## Co2Fe7 (space group No. 164), (10-10) facet, 13.7 Å thin film
PBEsol results
workfunction: 4.39 eV

## tin selenide (space group No. 139), point defect Bi_Se, substitution level 1/18
PBEsol results
DOS near E_F (about ±0.4 eV): 0.261 states/eV per atom

## PbSe5Sr4 (space group No. 87), (100) facet, 14.7 Å thin film
PBEsol+D3 results
VBM depth below vacuum: 4.12 eV

## Hf4ZrSe10 (space group C2/m), sheet, 1 layer
PET-OMAD-S+D3(BJ) (machine-learned potential) results
cleavage energy E_cl: 0.72 J/m^2

## Al6Co2Ni3Ru (space group No. 107), point defect V_Al⁰ (site 2 of 3), 24 atoms per supercell, pure elements as reference
LDA results
remark: doubtful: it includes the strain energy of another functional's geometry
formation energy: 3.23 eV

## As4Ga4InN (space group No. 160), (11-20) facet, 3.9 Å thin film
PET-MAD-S 1.6 (machine-learned potential) results
surface energy γ: 0.51 J/m^2

## Ruddlesden-Popper Ba2O4Zr (space group No. 139), (100) facet, 4.2 Å thin film
r2SCAN+D3(BJ)-ATM results
surface energy γ: 0.90 J/m^2

## Hg3S4Zn (space group No. 215)
r²SCAN results
lattice parameter along the a axis: 5.787 angstrom